RbFeSi₂O₆ (C2/c) / r2SCAN+U / largest atomic moment: 4.04 μB / magnetisation: 0.00 T / lead of parallel spins over the best other order: -24 meV per magnetic atom
LaMo2Si2C (P4/mmm) / r2SCAN meta-GGA / phonon-limited resistivity at 300 K along the best direction in r2SCAN: 48.98 μΩ cm / ratio of the highest to the lowest resistivity by direction in r2SCAN: 1.10 / phonon-limited resistivity at 77 K by Ziman's formula in r2SCAN: 6.62 μΩ cm / rise of the phonon-limited resistivity with temperature at 300 K in r2SCAN: 0.397 % per K / Drude lifetime of the electrons at 300 K in r2SCAN: 6.9 fs / plasma energy in r2SCAN: 3.75 eV
(100) Fe₅Ga₂B₂ surface (Cmce) / r2SCAN meta-GGA / surface energy: 1.44 J/m²
Mg₂HgZn₂Se₅ (I4̄m2) / G₀W₀@r2SCAN / computed excess of the least direct gap over the band gap by G0W0, before the exciton: 0.00 eV